First-principles data

We ran HISS+SOC on the (11-20) face of trigonal BeSrSbH (P3m1, trigonal) (16.8-Å-thick slab) and found that its VBM depth below vacuum is 4.57 eV.